DFT (r2SCAN) run on BaGaSiH in P3m1, trigonal finished: electron effective mass for density of states calculations = 1.4 m₀, effective density of states in the conduction band at 300 K = 4e+19 cm^-3, energy difference between the first and second conduction bands = 1.41 eV, hole eff. mass = 0.59 m₀, m_dh* = 1.1 m₀, hole effective density of states (Nv) at 300 K = 2.8e+19 cm^-3
r2SCAN+rVV10 run on UH4I5 in I4 finished: electron effective mass for density of states calculations = 5.7 m₀, effective density of states in the conduction band at 300 K = 3.5e+20 cm^-3, energy distance to the next-lowest conduction band with the same spin orientation = 0.17 eV, hole eff. mass = 3.3 m₀, m_dh* = 4.8 m₀, hole effective density of states (Nv) at 300 K = 2.6e+20 cm^-3
r2SCAN+U run on Co3Mn3Sn2O16 in Cm, monoclinic finished: electron effective mass for density of states calculations = 10 m₀, effective density of states in the conduction band at 300 K = 8.1e+20 cm^-3, energy distance to the next-lowest conduction band with the same spin orientation = 0.01 eV, hole eff. mass = 23 m₀, m_dh* = 17 m₀, hole effective density of states (Nv) at 300 K = 1.8e+21 cm^-3
r2SCAN+rVV10 run on ordered Ba0.5Sr0.5Cl2 in R-3m, rhombohedral finished: electron effective mass for density of states calculations = 2.0 m₀, effective density of states in the conduction band at 300 K = 6.8e+19 cm^-3, energy difference between the first and second conduction bands = 0.49 eV, hole eff. mass = 1.4 m₀, m_dh* = 4.5 m₀, hole effective density of states (Nv) at 300 K = 2.4e+20 cm^-3
r2SCAN+U run on LaMo3(BO3)4 in R32 finished: electron effective mass for density of states calculations = 30 m₀, effective density of states in the conduction band at 300 K = 4.2e+21 cm^-3, energy distance to the next-lowest conduction band with the same spin orientation = 0.00 eV, hole eff. mass = 11 m₀, m_dh* = 8.9 m₀, hole effective density of states (Nv) at 300 K = 6.7e+20 cm^-3
r2SCAN+rVV10 run on C7H13CoN6 in P21/m, monoclinic finished: electron effective mass for density of states calculations = 13 m₀, effective density of states in the conduction band at 300 K = 1.2e+21 cm^-3, energy difference between the first and second conduction bands = 0.00 eV, hole eff. mass = 5.0 m₀, m_dh* = 6.5 m₀, hole effective density of states (Nv) at 300 K = 4.1e+20 cm^-3
r2SCAN+rVV10 run on Cs2NpBr6 in Fm-3m, cubic finished: electron effective mass for density of states calculations = 11 m₀, effective density of states in the conduction band at 300 K = 9.4e+20 cm^-3, energy distance to the next-lowest conduction band with the same spin orientation = 0.00 eV, hole eff. mass = 14 m₀, m_dh* = 11 m₀, hole effective density of states (Nv) at 300 K = 9.7e+20 cm^-3
r2SCAN+U run on Ni3(AsO4)2 in P-1, triclinic finished: electron effective mass for density of states calculations = 0.41 m₀, effective density of states in the conduction band at 300 K = 6.5e+18 cm^-3, energy distance to the next-lowest conduction band with the same spin orientation = 0.55 eV, hole eff. mass = 8.3 m₀, m_dh* = 9.9 m₀, hole effective density of states (Nv) at 300 K = 7.8e+20 cm^-3
r2SCAN+rVV10 run on C16H32N8O4PtS4 in P-1, triclinic finished: electron effective mass for density of states calculations = 9.1 m₀, effective density of states in the conduction band at 300 K = 6.9e+20 cm^-3, energy difference between the first and second conduction bands = 0.55 eV, m_dh* = 20 m₀, hole effective density of states (Nv) at 300 K = 2.2e+21 cm^-3, energy offset between the first and second valence bands = 0.33 eV
r2SCAN+rVV10 run on Rb3SbO4 in I-42m, tetragonal finished: electron effective mass for density of states calculations = 0.48 m₀, effective density of states in the conduction band at 300 K = 8.3e+18 cm^-3, energy difference between the first and second conduction bands = 3.27 eV, hole eff. mass = 5.8 m₀, m_dh* = 5.7 m₀, hole effective density of states (Nv) at 300 K = 3.4e+20 cm^-3
DFT (r2SCAN) run on Li3Ho3ZrS8 in R-3m, rhombohedral finished: electron effective mass for density of states calculations = 0.66 m₀, effective density of states in the conduction band at 300 K = 1.4e+19 cm^-3, energy difference between the first and second conduction bands = 0.09 eV, hole eff. mass = 1.0 m₀, m_dh* = 3.2 m₀, hole effective density of states (Nv) at 300 K = 1.4e+20 cm^-3
DFT (r2SCAN) run on KAc(CN2)2 in I422, tetragonal finished: electron effective mass for density of states calculations = 1.4 m₀, effective density of states in the conduction band at 300 K = 4e+19 cm^-3, energy difference between the first and second conduction bands = 0.84 eV, hole eff. mass = 1.6 m₀, m_dh* = 4.7 m₀, hole effective density of states (Nv) at 300 K = 2.5e+20 cm^-3